First-principles data

Crystal  Symmetry  Case  Theory  Result
MoMn2C  Cmcm  double counting: fixed, bands: pbesol, kelvin: 600  PBEsol+DMFT at 600 K with a fixed double counting, paramagnetic  DMFT-calculated electronic gap of the paramagnet 0.0 eV; m*/m_DFT from DMFT 1.53; Sommerfeld coefficient γ per formula unit from DMFT 15.6 mJ/(mol K²); maximum single-axis long-lived local moment of the paramagnetic phase from DMFT 0.49 Bohr magnetons; largest DMFT instantaneous local moment m_inst along the spin quantisation axis 2.02 Bohr magnetons
BiGaZrO5  C2, #5  -  r2SCAN+rVV10  magnetic moment per atom 0.00 Bohr magnetons per atom
Mo2MnB2  P4/mbm  double counting: fixed, bands: r2scan, kelvin: 600  r2SCAN+DMFT at 600 K with a fixed double counting, paramagnetic  DMFT-calculated electronic gap of the paramagnet 0.0 eV; DMFT local moment μ_loc (instantaneous) 2.51 Bohr magnetons
Mg2RhH5  P4/nmm, #129  reaction: emptying_H2  the RPA on a reaction (on r2SCAN's orbitals)  average E_des for full H2 desorption at the RPA level 0.54 eV per molecule
MnFeF5  Pnma, #62  -  r2SCAN+U  calculated band gap Eg 1.67 eV
Ga5Ge2  C2/m  -  r2SCAN  ΔHf 0.03 eV per atom
In4BiSb3  P2/m, #10  -  r2SCAN+rVV10  mean atomic volume 35.1 Å³ per atom
silver antimony disulfide  P4122, #91  -  r2SCAN  bulk elastic modulus 45 GPa